Calculated properties

NaScBi₂O₆ (#146), (0001) biaxial strain, ε∥ = +3%, ε⊥ = 0 / N12 / calculated band gap: 0.72 eV
Te2SeSO8 (Cm), +2% biaxial strain in the (010) plane / HSE06 hybrid DFT / calculated band gap: 4.24 eV